r²SCAN run on tetragonal Pd5Zn4In (P4/mmm, #123) finished: electric field gradient V_zz at In = -5.16 ×10²¹ V/m², electric field gradient asymmetry η at the indium nucleus = 0.00, magnitude of e²qQ/h at the In site = 96.3 MHz, highest In NQR frequency = 16.1 MHz
r²SCAN run on SrTa2O6 (P4/mmm) finished: magnitude of e²qQ/h at the Ta site = 104 MHz, highest Ta NQR frequency = 22.4 MHz
HSE06 run on CsAgCdBr4 (P21/m) finished: calculated electronic band gap = 3.31 eV
r²SCAN run on cubic CaNi4Ag (F-43m, #216) finished: saturation magnetic polarisation J_s = 0.26 T, DOS spin polarization at E_F = -42 %
r²SCAN run on BaPdGe3 (I4mm) finished: unscreened free-carrier plasma energy ħω_p = 5.00 eV, minimum unscreened plasma energy over polarizations = 3.89 eV, lowest plasmon frequency = 12.72 eV, solar absorptance of an opaque sample = 42 %, light transmittance τ_v of a 10 nm layer = 27 %, width of the photon-energy range with hyperbolic dispersion = 0.00 eV
r²SCAN+U run on rhombohedral ThPuO4 (R-3m, #166) finished: mean net atomic charge of Th from Bader analysis = 2.77 e, mean net atomic charge of Pu from Bader analysis = 2.52 e, mean net atomic charge of O from Bader analysis = -1.32 e
r²SCAN run on monoclinic Ba3Rh2Zn (P21/c, #14) finished: plasma frequency ω_p = 1.31 eV, Fermi-surface rms average of v_F = 2.61 ×10⁵ m/s, ρ_0λ product = 80.9 ×10⁻¹⁶ Ω m², smallest intraband plasma frequency = 1.05 eV, maximum plasma frequency = 1.65 eV, best-axis ρλ = 52.1 ×10⁻¹⁶ Ω m²
r²SCAN run on triclinic Li8NbO6 (P-1, #2) finished: B/G ratio = 1.56, v_l = 7.88 km s⁻¹, transverse acoustic velocity = 4.63 km s⁻¹, Debye-averaged speed of sound = 5.13 km s⁻¹, characteristic Debye temperature Θ = 744 K, lower limit of lattice thermal conductivity = 2.3 W m-1 K-1
r²SCAN+rVV10 run on triclinic C20H22CuN4O8 (P-1, #2) finished: minimum N–Cu interatomic distance = 1.95 Å
r²SCAN run on NbNi8 (I4/mmm) finished: CIELAB lightness = 85, a* value = 1, b* coordinate in CIELAB colour space = -1, metric chroma C*_ab = 1
r²SCAN run on hexagonal Ta3SnC2 (P63/mmc, #194) finished: imaginary part of the interband dielectric function at 0.5 eV = 83, imaginary part of the interband dielectric function at 0.75 eV = 50, imaginary part of the interband dielectric function at 1 eV = 57, imaginary part of the interband dielectric function at 1.25 eV = 45, imaginary part of the interband dielectric function at 1.5 eV = 31, imaginary part of the interband dielectric function at 2 eV = 23
r²SCAN run on monoclinic Na3EuF7 (Cm, #8) finished: electron DOS effective mass = 6.2 m0, conduction band effective density of states N_c at 300 K = 3.8e+20 cm⁻³, spacing of the two lowest conduction bands in the spin channel of the CBM = 0.26 eV, energy distance to the bottom of the conduction band of opposite spin = 3.85 eV, effective mass of a hole (m*_h) = 5.7 m0, m*_DOS,h = 6.8 m0
r²SCAN run on tetragonal SmIrSi3 (I4mm, #107) finished: formation energy = -0.86 eV per atom
r²SCAN run on orthorhombic Sc2InIrO8 (Cmmm, #65) finished: Ir magnetic moment = 0.74 Bohr magnetons
r²SCAN shifted to the HSE06 gap run on perovskite MgCoH3 finished: long-wavelength index of refraction = 2.76, ion-clamped dielectric constant = 7.61, 589 nm refractive index = 2.99, ν_d = 9.5, direct optical absorption onset E_onset at 1 μm⁻¹ = 3.59 eV, calculated optical absorption onset relative to E_g = 0.15 eV
r²SCAN+rVV10 run on Cs2HgIBr3 (P21/m) finished: bromine 4p occupation number per atom = 5.7, occupied Br 4p band center relative to the valence band maximum = -1.17 eV
r²SCAN run on tetragonal CuAuZn2 (I-4m2, #119) finished: average Bader volume per Cu atom = 12.5 Å³, average Bader volume per Au atom = 19.8 Å³, average Bader volume per Zn atom = 12.0 Å³
r²SCAN run on TaPdPt3 (C2/c) finished: imaginary part of the interband dielectric function at 0.5 eV = 88, imaginary part of the interband dielectric function at 0.75 eV = 57, imaginary part of the interband dielectric function at 1 eV = 41, imaginary part of the interband dielectric function at 1.25 eV = 33, imaginary part of the interband dielectric function at 1.5 eV = 27, imaginary part of the interband dielectric function at 2 eV = 26
r²SCAN+U run on Co2Te3O7(SeO3) (Pnma) finished: total magnetic moment per atom = 0.00 Bohr magnetons per atom
r²SCAN run on tetragonal Sr2CuO2F2 (I4/mmm, #139) finished: total magnetic moment per atom = 0.00 Bohr magnetons per atom
r²SCAN run on rhombohedral Li3Ag5F8 (R-3m, #166) finished: electron eff. mass (ab plane) = 0.62 m0, effective mass of electrons along the crystallographic c axis = 0.56 m0
r²SCAN run on hexagonal Mg14FeSn (P-6m2, #187) finished: total magnetic moment per atom = 0.17 Bohr magnetons per atom
r²SCAN run on orthorhombic SrLaAu2 (Amm2, #38) finished: lanthanum 5d occupation number per atom = 2.3, DOS-weighted average of E − E_F over occupied La 5d states = -2.15 eV, lanthanum 4f occupation number per atom = 0.2, DOS-weighted average of E − E_F over occupied La 4f states = -2.32 eV, gold 5d occupation number per atom = 9.7, DOS-weighted average of E − E_F over occupied Au 5d states = -4.84 eV
r²SCAN run on Nb2Co2AlBi (I-42d) finished: effective mass of electrons = 0.79 m0